First-principles data

r2SCAN+D4 gives the neutral K vacancy (V_K) (6-fold site) in K2AuAsS4 in P2_1/m (relative to the pure elements, supercell of 32 atoms) a formation energy of 3.90 eV.
PBEsol gives the neutral Sc vacancy (V_Sc) in Sc2HfRu3 in P4/mmm (relative to the pure elements, supercell of 24 atoms) a formation energy of 5.32 eV.
PBEsol predicts that YS2 in C2/m (remark: without LO-TO splitting) has a highest zone-center phonon frequency of 501 cm⁻¹.
BEEF-vdW predicts that a (10-10)-oriented surface of PtAg5 in P-62m (film thickness 12.8 Å) (remark: doubtful: it includes the strain energy of another functional's geometry) has a surface energy of 0.85 J/m².
HSE06 gives the (100) surface of HfNiSi3 in Cmmm (7.7 Å film) a work function of 4.54 eV.
vdW-DF2 gives Al substituting for Sn (site 1 of 2) in Ba2AuSn3 in Fmmm (1 in 12) (remark: doubtful: it includes the strain energy of another functional's geometry) a substitution energy of -0.21 eV.
PBEsol predicts that BaVO3 in R-3m (remark: doubtful: the k-mesh, or the interpolation on it, may be too coarse) has a spin polarisation near the Fermi level of 10.52 % and a largest spin moment on one atom of 0.162 μB.
HSE06 predicts that a neutral Ag vacancy (site 1 of 2) in ScAg2GaS4 in I-4 (32-atom cell, from the pure elements) (remark: doubtful: it includes the strain energy of another functional's geometry) has a formation energy of 1.96 eV.
r2SCAN+SOC gives Ba2Mg3Si4 in P-1 a density of states within about 0.4 eV of the Fermi level of 0.252 states/eV per atom.
HISS predicts that GaAl3AsP2Bi in Cm has a computed band gap of 1.07 eV.
DD-RSH-CAM predicts that ordered Mg0.5Cd0.25Hg0.25Te in Amm2 has a computed widest gap near the Fermi level of 1.904 eV and a computed gap between filled and empty levels of 1.904 eV.
r2SCAN gives BaVS2O8 in R-3 a largest spin moment on one atom of 2.460 μB.